First-principles data

InGaAlTe4 (space group I-4); HISS+SOC (remark: doubtful: it includes the strain energy of another functional's geometry); energy of mixing ΔE_mix (reference states: In2AlTe4 and Ga2AlTe4, both in space group I-42m) -9.287 meV atom⁻¹